DFT results

compound	case	theory	remark	result
amorphous In-Ga-Zn-O (In:Ga:Zn = 2:3:1)	O atom (bonded to 2 Ga; 3.08 Å from the defect) at an O vacancy (charge +2; the missing O was bonded to 2 In, 1 Ga and 1 Zn; nearest metals In at 2.3 Å, Zn at 2.3 Å, In at 2.9 Å, Ga at 2.9 Å and Ga at 3.4 Å)	LAK on r2SCAN geometries	such values missed their lab check; a learned potential made the glass	C_Q (e²qQ/h) of ¹⁷O -5.74 MHz
TiN(001)–amorphous Al2O3–TiN(001) junction	Al atom (bonded to 1 N at 1.81 Å and 3 O at 1.81 to 1.84 Å; bonded to the added N; 3.6 Å into the amorphous Al2O3 from the electrode's outer plane) at N on O's site (2.1 Å into the amorphous Al2O3 from the electrode's outer plane) in a stack	r2SCAN ΔSCF	atoms' shifts narrowly missed their lab check; one small model of the interface; the stack has a lower, rebuilt form; the oxide's binding energies are probably too high	Al 2p CEBE (zero at E_F, scale calibrated to one measured line) 75.45 eV